Calculated properties

Within MACE-MPA-0 (machine-learned potential), ScIn3Bi2O4 in Amm2 is found to have a cell volume per atom of 19 Å3/atom. Within r2SCAN, a neutral Ca-on-Pd antisite (10-fold site) in Ca2Pd6As3 in P31m (33-atom cell) is found to have a density of states within about 0.4 eV of the Fermi energy of 0.344 states/eV per atom. Within HISS, the (110) surface of full-Heusler HfPd$_2$Sn (t$_{film}$ = 11.5 Å) is found to have a WF of 4.4 eV. The (10-10) surface of CaHgSn in P6$_3$mc (t$_{film}$ = 12.5 Å) was studied in r2SCAN (remark: doubtful), where its WF equals 4.1 eV. Neutral $\mathrm{V_{O}}$ (3-fold site) in CdSnWO$_6$ in P4$_2$nm (relative to the pure elements, supercell of 36 atoms) was studied in LDA (remark: doubtful: it includes the strain energy of another functional's geometry), where its defect formation energy equals 3.7 eV. Zr$_2$NbCN$_2$ in I4/mmm was studied in r2SCAN, where its calculated electronic band gap equals 0.0 eV. Within HSE06, the (010) surface of YScInN3 in Pmmn (7.1 Å film) is found to have a surface energy of 1.0 J m-2. Within r²SCAN+D3(BJ), BiIn$_2$SbTe$_6$ in Pm is found to have a cell volume per atom of 33 Å3/atom. ordered Ba$_{0.5}$Ca$_{0.5}$ZnSn in Imm2 was studied in optB88-vdW (remark: doubtful: it includes the strain energy of another functional's geometry), where its ΔE$_{mix}$ vs. P63/mmc BaZnSn and P63/mmc CaZnSn equals 32.80 meV per atom. Within PBEsol, the (311) surface of Cu3Au-type TiIr$_3$ (t$_{film}$ = 3.5 Å) is found to have a density of states within about 0.2 eV of the Fermi energy of 1.381 states/eV per atom. Within HSE06, the (001) surface of TiMoSi in Pnma (t$_{film}$ = 12.0 Å) (remark: doubtful: it includes the strain energy of another functional's geometry) is found to have a surface energy of 2.7 J m-2. Within LAK, ordered SrNiGe$_{0.5}$Si$_{0.5}$ in P4mm is found to have a density of states within about 0.4 eV of the Fermi energy of 0.688 states/eV per atom. Within HSE06, the (100) surface of TiAl$_5$ in C2/m (t$_{film}$ = 11.7 Å) is found to have a calculated electronic band gap of 0.0 eV. Within r²SCAN+SOC, a neutral Sr vacancy in SrSnS2F in P4/nmm (40-atom cell, from the pure elements) (remark: doubtful) is found to have a defect formation energy of 8.6 eV. Within r2SCAN, the (11-20) surface of AgCrTe$_2$ in R-3m (t$_{film}$ = 3.9 Å) is found to have a surface energy of 0.4 J m-2. Within BLYP, MgRhGa in P31m is found to have a density of states within about 0.4 eV of the Fermi energy of 0.397 states/eV per atom.